{"formula": "α-gallium mononitride", "case": "(Fe(Ga) + N(i)) complex, charge 0, spin 2, about Cs symmetry, nucleus: Ga with 4 N at 1.92 to 1.93 Å, 3.34 Å from the atom with the most spin, mean of 2 alike", "xc": "r²SCAN on HSE06 geometries", "remark": "the isotropic part lacks core polarization; in a test radical the isotropic part was over 25% off the all-electron value", "isotropic ⁶⁹Ga hyperfine coupling a [MHz]": 14.7, "axial ⁶⁹Ga hyperfine coupling b (A∥ = a + 2b) [MHz]": 1.55}
{"formula": "beta-gallium sesquioxide", "case": "(Ge(Ga) + N(O)) complex, charge +1, spin 1/2, on the Ga site with 4 O at a mean 1.84 Å and the O site with 3 Ga at a mean 1.87 Å, about C1 symmetry, nucleus: Ga with 4 O at 1.82 to 1.87 Å, 3.39 Å from the atom with the most spin", "xc": "DD-PBE0 on HSE06 geometries", "remark": "the isotropic part lacks core polarization", "isotropic ⁶⁹Ga hyperfine coupling a [MHz]": -7.60, "axial ⁶⁹Ga hyperfine coupling b (A∥ = a + 2b) [MHz]": 0.40}
{"formula": "zinc-blende GaAs", "sg": "F-43m", "case": "N on As's site next to Se on As's site, charge 0, spin 1/2, about Cs symmetry, nucleus: Ga with 1 N at 2.07 Å and 3 As at 2.49 to 2.50 Å, 3.29 Å from the atom with the most spin", "xc": "PBEsol on HSE06 geometries", "remark": "this charge is never the stable one; the cell is far too small for this state; rough, as it's sensitive to the k-mesh; the isotropic part lacks core polarization", "isotropic ⁶⁹Ga hyperfine coupling a [MHz]": 47.5, "axial ⁶⁹Ga hyperfine coupling b (A∥ = a + 2b) [MHz]": 3.70}